Simulation summary

DFT (PBEsol) gives perovskite SrTiO3 with 1 Sc for Ti and 1 Ta for Ti in 4 formula units (lowest arrangement found, stress-free, space group P1) (remark: not checked against measurements) a lowest zone-center optical phonon frequency of the 20-atom cell without LO-TO splitting of 31 cm^-1 and a max. optical phonon freq. at Γ (20-atom cell, no NAC) of 837 cm^-1.
HSE06 on r²SCAN geometries gives an O atom (bonded to 1 Ga and 3 Zn; 3.32 Å from the defect) at an O vacancy holding one H (charge +1; as H on metal; the missing O was bonded to 3 In and 1 Zn; nearest metals In at 2.1 Å, In at 2.3 Å, In at 2.4 Å, Zn at 2.4 Å and Zn at 3.0 Å) in amorphous InGaZnO4 (remark: such values missed their lab check; a learned potential made the glass) a ¹⁷O C_Q of -2.40 MHz.
DFT (r2SCAN) predicts that P42/nmc-phase Hf0.5Zr0.5O2 whose cation sites are 3.12% Cd and whose O sites are 1.56% vacant, the vacancies compensating the dopant (unstressed, disorder represented by a single Zr16Hf15CdO63 quasirandom cell) (remark: the same calculation in r2SCAN+rVV10 missed its lab check) has an energy difference from the polar Pca2_1 phase, E − E(Pca2_1) of 42.1 meV per formula unit.
hybrid DFT (HSE06) predicts that B on Ga's site in zinc-blende GaAs in F-43m (with the pure elements as reservoirs) (remark: not checked against measurements) has a defect formation energy with E_F halfway between the VBM and CBM of 1.71 eV, a lowest-formation-energy charge state at midgap of 0.00 e and a formation energy in the 0 charge state with the Fermi level at the valence band maximum of 1.71 eV.
optB88-vdW on rev-vdW-DF2 geometries gives an ordered monolayer of the phosphonic acid C12H27O3P (R-PO(OH)2 → RPO3H* + ½ H2, R = dodecyl) on clean Rh(111) single-crystal surface (molecules packed at 4.02 per nm², 1 to a cell) (remark: this kind of calculation missed its lab check; such changes were mostly too negative; noisy by about 0.05 eV) a work function difference (coated minus uncoated) of -1.84 eV.
scalar-relativistic ωB97M-V gives a single gas-phase pair of neutral Fe and Te atoms (pair energy minus the sum of the isolated-atom energies, lowest state found) (remark: not checked against measurements) a pair interaction energy at an interatomic distance of 0.3 Å of 8463.0 eV, a pair interaction energy at an interatomic distance of 0.35 Å of 5719.4 eV, a pair interaction energy at an interatomic distance of 0.4 Å of 4002.1 eV, a pair interaction energy at an interatomic distance of 0.45 Å of 2889.1 eV, a pair interaction energy at an interatomic distance of 0.5 Å of 2082.6 eV and a pair interaction energy at an interatomic distance of 0.6 Å of 1113.5 eV.
HSE06-D3(BJ)//r²SCAN+rVV10 gives the reaction Al* + 3 F* + SiI4(g) → Al vacancy + AlF2I(g) + SiFI3(g) at a top Al atom (originally bonded to 4 F and 2 O) on AlOF (amorphous) (restructured surface, 1.39 nm² supercell) (remark: r2SCAN+rVV10 missed its lab check on which materials etch; one site of one small amorphous model) a ΔE_overall per atom removed of 5.12 eV.
RPBE//rev-vdW-DF2 predicts that HF on Al-terminated theta-phase CuAl2(001) with a preadsorbed fluorine density of 10.9 × 10¹⁴ atoms/cm² (surface cell area 1.46 nm²) (remark: the same calculation in rev-vdW-DF2 missed its lab check on clean surfaces; the surface itself rearranges; the layer rearranges into a lower form than its reference; the layer has a lower arrangement that the search missed; the search may have missed a lower arrangement of the layer; may include a further rebuilding of the surface) has an E_ads (negative if bound) of -0.48 eV.
ωB97M-V//ωB97X-D3(BJ) predicts that the gas-phase dissociation AsH2Cl⁺ → AsHCl + H⁺ (remark: not checked against measurements) has an energy of dissociation at 0 K of 6.54 eV.
r²SCAN-D4//PBE0-D3(BJ) predicts that the gas-phase reaction TiCpH(OMe)2 → TiCp(OMe) + MeOH (remark: not checked against measurements; the saddle lies below the separated products; the products need a change of spin) has an enthalpy of activation at 298 K (one step) of 226.6 kJ/mol.
ωB97X-D3(BJ) gives gaseous Ta(O)H2⁻ (singlet, anion of: dihydridooxotantalum) (remark: a ground state's spin is unsure) a net Hirshfeld charge on the Ta atom of -0.03 e, a net Hirshfeld charge on the O atom of -0.50 e and a Hirshfeld (stockholder) charge of each H atom of -0.24 e.
hybrid DFT (HSE06) predicts that N on O's site next to interstitial H in rutile SnO2 in P42/mnm (charge +1, spin 1/2, about Cs symmetry, nucleus: Sn with 5 O at 2.03 to 2.07 Å and 1 N at 2.13 Å, 2.13 Å from the atom with the most spin) (remark: a lower, rearranged state exists; the isotropic part lacks core polarization) has an isotropic component of the tin-119 hyperfine tensor of 266 MHz and an anisotropic ¹¹⁹Sn hyperfine coupling constant b (A∥ = a + 2b) of 8.66 MHz.
r²SCAN+rVV10 on r²SCAN geometries gives iridium interstitial in methylated silica glass (SiCOH) with two methyls per three silicon atoms (defect charge -1, E_F at mid-gap, mean over cells (lowest-energy site in each)) (remark: not checked against measurements; the glass is a bond-switching model) a formation energy with μ_Ir = E(bulk Ir) of 4.83 eV and a solution energy relative to a free Ir atom of -2.74 eV.
binary-encounter-Bethe (BEB) theory on Hartree-Fock orbitals with an ωB97M-V threshold gives gaseous SnMeEt (name: ethyl(methyl)tin) (remark: not checked against measurements) a maximum total ionisation cross section by electron impact of 13.4 Å² and an incident electron energy at maximum ionization cross section of 64 eV.
r²SCAN ΔSCF on r²SCAN+rVV10 geometries gives a C atom (bonded to 2 H, O and C) of intact adsorbed EtOH on bare Si(100), with buckled dimers (p(2×2)) (coverage 0.85 per nm²) (remark: not checked against measurements; less sure, as electrons probably drifted into a level that the hole pulls down) a core-level C 1s binding-energy shift (relative to C bonded to 2 H, O and C in gaseous EtOH) of -0.03 eV and a final-state (screening) part of the C 1s shift (relative to C bonded to 2 H, O and C in gaseous EtOH) of -2.22 eV.
r²SCAN with half a core hole predicts that an O atom (neighbours Zn at 1.92 Å (which has 4 O), Zn at 2.00 Å (4 O), Zn at 2.01 Å (4 O), Zn at 2.05 Å (4 O); 2.42 Å from the defect) at an O vacancy (charge +2; the missing O was bonded to 1 Ga and 3 Zn; nearest metals Zn at 2.2 Å, Zn at 2.4 Å, Ga at 2.4 Å, Zn at 2.6 Å and Ga at 3.1 Å) in amorphous 1:1:4 indium-gallium-zinc oxide (spectrum broadened by 1 eV, photon energies calibrated using the experimental ZnO peak) (remark: such values missed their lab check; a learned potential made the glass) has an O K-edge absorption onset at a cross section of 0.25 Mb of 532.11 eV, a center of gravity of the O K-edge absorption from 528 to 548 eV of 538.75 eV, a location of the 1st of 5 maxima in the O K-edge absorption cross-section of 534.8 eV, a hν at the 2nd of 5 O K-edge absorption maxima of 536.4 eV, a photon energy at the 3rd of 5 O K-edge absorption maxima of 538.6 eV and an oxygen K-edge absorption peak energy (4th of 5 peaks) of 542.2 eV.
DFT (r2SCAN) gives an In atom (bonded to 6 O at 2.10 to 2.64 Å) in amorphous 1:2:1 indium-gallium-zinc oxide (non-defective cell, melt-quench realization 4) (remark: such values missed their lab check, which had only other elements; a learned potential made the glass; the sign means little, as η is near 1) an indium-115 quadrupolar coupling C_Q of -189 MHz and a η_Q of 0.92.
TASK gives V_O + NH near the interface of a-SiO2 on a-InGaZnO4 (model no. 2) (in the amorphous InGaZnO4, 1.3 Å away from interface 2) (remark: one site in one model; a metastable level in HSE06; the glass itself may hold the carrier; the same calculation in HSE06 missed its lab check) a (+1/0) charge transition level above the VBM of amorphous InGaZnO4 of 0.28 eV.
transition-state theory on PBE0-D3(BJ) on r²SCAN+rVV10 geometries predicts that one Xe atom in hydrogenated amorphous silicon nitride (a-SiN:H, 20 at.% H, Si44N62H26 supercell) (remark: not checked against measurements; the glass is a bond-switching model; uncertain by an order of magnitude or more; a real film may be far more permeable) has a log10 permeability in mol/(m s Pa) at 25 °C (dilute-gas limit, median of 5 cells) of -106.5, a log10 permeability in mol/(m s Pa) at 200 °C (dilute-gas limit, median of 5 cells) of -72.6 and a log10 permeability in mol/(m s Pa) at 400 °C (dilute-gas limit, median of 5 cells) of -55.4.
DFT (r2SCAN) gives polar orthorhombic HfO2 (space group 29) with a cation-site Ce fraction of 12.5% ((111) thin film under 0% epitaxial strain, equal biaxial, one Hf28Ce4O64 SQS supercell, single-domain, Cartesian 1 along the longest lattice vector of the polar cell, 3 along +P with fluorite as the zero of polarization) (remark: not checked against measurements) an effective piezoelectric coefficient d33,f of a clamped film along the film normal of -2.55 pm/V.
RPBE gives diffusion of bismuth atoms along the Σ9 coincidence-site-lattice symmetric tilt boundary (221)[1-10] in fcc copper (remark: the same calculation in r2SCAN missed its lab check) a migration energy of the Bi–vacancy pair on Cu sites along [1-10] of 0.95 eV and an E_m^[11-4] (Bi interstitial/interstitialcy) of 0.64 eV.
HSE06 on r²SCAN geometries predicts that an O atom (bonded to 3 Ga; 2.59 Å from the defect) at interstitial H (charge -1; as a hydroxyl; nearest metals Ga at 2.3 Å, In at 2.6 Å, Ga at 2.7 Å, In at 3.0 Å and Ga at 3.5 Å) in amorphous oxide of In and Ga in the atomic ratio 2:1 (remark: such values missed their lab check; a learned potential made the glass; it may ionize in a larger cell; metals trap two of the electrons, and in HSE06 such forms are almost never as stable as charge +1; includes a lasting rearrangement of the glass) has a ¹⁷O C_Q of 4.62 MHz.
DFT (LDA) gives zinc blende ZnO with Ti on 2.08% of the cation sites and compensating vacancies on 2.08% of the cation sites (stress-free, one quasi-random Zn46TiO48 cell) (remark: the same calculation in HSE06 missed its lab check) a calculated E_gap (counting any defect levels) of 0.68 eV.
transition-state theory on r²SCAN-D4//ωB97M-V predicts that the gas-phase reaction NbI5 + NH3 → NbI4(NH2) + HI (remark: not checked against measurements; the saddle lies below the separated products; the barrier from the reactants' complex may be much higher) has a log10 of the effective first-order rate constant in s⁻¹ for 100 Pa of coreactant at 200 °C of -1.0, a log10 of the effective first-order rate constant in s⁻¹ for 100 Pa of coreactant at 300 °C of -0.4 and a log10 of the effective first-order rate constant in s⁻¹ for 100 Pa of coreactant at 400 °C of 0.0.